* ZrCo4Cu [F-43m], Pd dopant on a Cu site (PdCu), sublattice concentration 1/4: BEEF-vdW DOS near EF (about ±0.4 eV) 1.197 states/eV per atom, spin polarisation near the Fermi level -67.11 %, total spin moment ms of the cell 19.61 μ_B, maximum spin magnetic moment on a single atom 1.387 μ_B
* La2IrAu3Ga4 [P-4m2], neutral Ga vacancy defect (VGa) (site 1 of 3), supercell of 30 atoms: DFT-r2SCAN DOS near EF (about ±0.4 eV) 0.551 states/eV per atom
* Ta4SeS [Imma]: mBEEF DOS near EF (about ±0.4 eV) 0.533 states/eV per atom
* Co2Ga3 [P-3m1], Hg dopant on a Ga site (HgGa) (11-fold site), doped with 16.7% mercury: DFT-HSE06 DOS near EF (about ±0.4 eV) 0.498 states/eV per atom
* BaSrAg2Zn2 [P-3m1]: DFT-r2SCAN DOS near EF (about ±0.4 eV) 0.646 states/eV per atom
* VPt4Ni3 [I4/mmm]: HISS DOS near EF (about ±0.4 eV) 0.241 states/eV per atom, spin polarisation near the Fermi level -16.66 %, maximum spin magnetic moment on a single atom 1.438 μ_B
* MgIrNiGa [F-43m]: DFT-PBEsol DOS near EF (about ±0.4 eV) 0.397 states/eV per atom, Hill-averaged shear modulus GH 44.84 GPa, Young's modulus E in the Hill approximation 123.6 GPa, elastic stiffness c11 185.6 GPa, elastic stiffness c12 161.3 GPa, elastic stiffness c44 98.65 GPa
* Sr4Mg4GaSiSn2 [Pm]: DFT-HSE06 DOS near EF (about ±0.4 eV) 0.220 states/eV per atom
* In3GaBi4 [P-43m]: DFT (LDA) DOS near EF (about ±0.4 eV) 0.471 states/eV per atom
* BaRh6Si4 [P-6m2], Sn dopant on a Si site (SnSi) (9-fold site), doped with 25% tin: r2SCAN+D3(BJ)-ATM+SOC DOS near EF (about ±0.4 eV) 0.364 states/eV per atom
* Pt2Si [I4/mmm], Sb dopant on a Pt site (SbPt), sublattice concentration 1/16: r2SCAN+SOC DOS near EF (about ±0.4 eV) 0.364 states/eV per atom
* BaMg6Zn4 [P-6m2], Sn substituting for Zn (8-fold site), 1 in 12: rVV10 DOS near EF (about ±0.4 eV) 0.392 states/eV per atom
* NbZn2Ga [P4/mmm], neutral Nb antisite on the Ga site (NbGa), supercell of 32 atoms: BEEF-vdW DOS near EF (about ±0.4 eV) 0.313 states/eV per atom
* CoAlGe [P4/nmm], Pb substituting for Ge, 1 in 8: r2SCAN+rVV10 DOS near EF (about ±0.4 eV) 0.361 states/eV per atom, spin polarisation near the Fermi level 15.50 %, total spin moment ms of the cell 4.665 μ_B, maximum spin magnetic moment on a single atom 0.701 μ_B
* CrAu5 [Cmmm], neutral Cr antisite on the Au site (CrAu) (site 2 of 3), supercell of 24 atoms: DFT-PBEsol DOS near EF (about ±0.4 eV) 0.524 states/eV per atom, spin polarisation near the Fermi level 9.71 %, total spin moment ms of the cell 4.117 μ_B, maximum spin magnetic moment on a single atom 3.749 μ_B
* Ru2RhCo2Al5 [P1], Pt dopant on a Co site (PtCo) (14-fold site), sublattice concentration 1/6: vdW-DF3-opt1 DOS near EF (about ±0.4 eV) 0.413 states/eV per atom
* tetragonal rutile VO2, W dopant on a vanadium site (W_V), doped with 25% tungsten: BLYP DOS near EF (about ±0.4 eV) 0.451 states/eV per atom, spin polarisation near the Fermi level 87.91 %, total spin moment ms of the cell 4.986 μ_B, maximum spin magnetic moment on a single atom 1.271 μ_B
* ScFe4Ga [F-43m], Cu substituting for Fe, 1 in 16: DFT-r2SCAN DOS near EF (about ±0.4 eV) 0.724 states/eV per atom, spin polarisation near the Fermi level -31.65 %, total spin moment ms of the cell 33.22 μ_B, maximum spin magnetic moment on a single atom 2.567 μ_B
* Mn3Ir5 [Cmmm], Cu dopant on a Mn site (CuMn) (next to 10 Ir and 2 Mn), sublattice concentration 1/12: DFT-PBEsol (remark: doubtful: the cells may be in different spin or electronic states, so their differences needn't come from the stated change) DOS near EF (about ±0.4 eV) 0.953 states/eV per atom, spin polarisation near the Fermi level 22.01 %, total spin moment ms of the cell 13.65 μ_B, maximum spin magnetic moment on a single atom 2.623 μ_B
* La3Cu [Pnma]: BEEF-vdW DOS near EF (about ±0.4 eV) 1.409 states/eV per atom
* YRhAuAg [Pmmm], Cd dopant on an Ag site (CdAg), sublattice concentration 1/8: r2SCAN+SOC DOS near EF (about ±0.4 eV) 0.287 states/eV per atom
* LuPd2Si2 [I4/mmm], neutral Pd vacancy defect (VPd), supercell of 25 atoms: DFT-r2SCAN DOS near EF (about ±0.4 eV) 0.434 states/eV per atom
* MgMoIr2 [P4/mmm], Pd dopant on an Ir site (PdIr), sublattice concentration 1/16: mBEEF DOS near EF (about ±0.4 eV) 0.531 states/eV per atom
* Zr2Ni2Sn [P42/mnm], neutral Sn vacancy defect (VSn), supercell of 40 atoms: DFT-PBEsol DOS near EF (about ±0.4 eV) 0.658 states/eV per atom
* TiMoNi2Al4 [Pmm2], neutral Ni vacancy defect (VNi) (next to 6 Al, 4 Ni and 2 Ti), supercell of 32 atoms: AM05 DOS near EF (about ±0.4 eV) 0.672 states/eV per atom
* Sc3ZnO [P63/m]: DFT-r2SCAN DOS near EF (about ±0.4 eV) 0.778 states/eV per atom
* In2BPAs2 [Imm2], neutral P interstitial, 30-atom cell: DFT-HSE06 DOS near EF (about ±0.4 eV) 0.091 states/eV per atom
* InNiSn [F-43m], Cu dopant on a Ni site (CuNi), sublattice concentration 1/8: r2SCAN+rVV10 DOS near EF (about ±0.4 eV) 0.344 states/eV per atom
* D022 VPt3, Li dopant on a Pt site (Li_Pt) (site 2 of 2), sublattice concentration 1/24: HSE12s DOS near EF (about ±0.4 eV) 0.547 states/eV per atom, spin polarisation near the Fermi level 23.25 %, total spin moment ms of the cell 12.15 μ_B, maximum spin magnetic moment on a single atom 2.095 μ_B
* Sc6GeTe5 [C2/m]: r2SCAN+SOC DOS near EF (about ±0.4 eV) 0.550 states/eV per atom
* Ti6PtIn [Pm-3], neutral C interstitial, 32-atom cell: DFT-HSE06 DOS near EF (about ±0.4 eV) 0.628 states/eV per atom
* Sc10Ag8SnSi [I4/mmm]: vdW-DF3-opt2 DOS near EF (about ±0.4 eV) 1.022 states/eV per atom